BaSr2CaSe4 (space group Cmmm) (+1.5% biaxial strain in the (010) plane) was studied in r2SCAN, where its lowest zone-centre optic mode frequency (negative when imaginary) equals 64.85 cm^-1, its one-third of the trace of the high-frequency dielectric tensor equals 4.793 and its static refractive index n(0) averaged over directions equals 2.189.
Within MS-B86bl, intermetallic Li3Lu3Zn2Ag (space group P-62m) is found to have a volume per atom of 20 Å³/atom.
intermetallic Ni2Au (space group I4/mmm) was studied in r2SCAN+SOC, where its average DOS within approximately ±0.2 eV of the Fermi level equals 0.905 states/eV per atom, its maximum local spin moment equals 0.702 μ_B and its maximum absolute local orbital moment equals 0.053 μ_B.
Within PBEsol, AsNO (space group Cc) is found to have a one-third of the trace of the high-frequency dielectric tensor of 4.075 and a static refractive index n(0) averaged over directions of 2.019.
Within PET-OMat-S+D3(BJ) (machine-learned potential), Hf2S4Se6Sn3 (space group P3m1) is found to have an elastic stiffness constant C44 of 6.70 GPa and a Voigt-Reuss-Hill Poisson ratio ν_VRH of 0.277.
Within WC, the barium copper arsenide BaCu2As2 (space group P4/mmm) (in the BaPd2As2 lattice) is found to have an average DOS within approximately ±0.2 eV of the Fermi level of 0.403 states/eV per atom.
BrClCs2I2Mg (space group Immm) was studied in PBEsol, where its lowest zone-centre optic mode frequency (negative when imaginary) equals 31.34 cm^-1, its one-third of the trace of the high-frequency dielectric tensor equals 3.327 and its static refractive index n(0) averaged over directions equals 1.824.
intermetallic Pt2Cu2Al (space group I4/mmm) was studied in PBEsol (remark: without LO-TO splitting), where its top zone-centre optical mode equals 355 cm^-1.
Within SCAN, AgCuInSe4Tl (space group I-4) (remark: doubtful: it includes the strain energy of another functional's geometry) is found to have an enthalpy of formation of -0.4 eV atom⁻¹.
Within PBEsol, the lanthanum ruthenium zinc boride LaRuZnB2 (space group I-4m2) is found to have a volume per atom of 15 Å³/atom.
Within evGW@r2SCAN, IKO6Pt (space group P312) is found to have a calculated E_g of 5.1 eV.
thortveitite-type Ge2In2O7 (space group C2/m) (shear strain of +3.6% between the [100] and [010] directions) was studied in DD-RSH-CAM, where its calculated minimum vertical band gap equals 5.643 eV. As measured, unstrained Ge2In2O7 (C2/m) has a band gap of 4.43 eV.
Within rVV10, the titanium molybdenum telluride TiMoTe4 (space group P-6m2) is found to have a lowest zone-centre optic mode frequency (negative when imaginary) of 21.08 cm^-1.
Within PBEsol, TaRh (space group P4/mmm) is found to have a volume per atom of 15 Å³/atom.
scheelite-type ScVO4 (space group I41/a) was studied in r2SCAN, where its length of lattice vector a equals 4.851 Å, its c lattice constant equals 10.62 Å, its ρ equals 4.250 g/cc, its average nearest-neighbour interatomic distance equals 1.804 Å and its average distance from Sc to its 8 nearest neighbors equals 2.228 Å. Experimentally, ScVO4 (I41/amd) has a density of 3600 kg/m³.
L10 MnRh (space group P4/mmm) was studied in r2SCAN, where its magnetization M equals 2.1 μB per atom.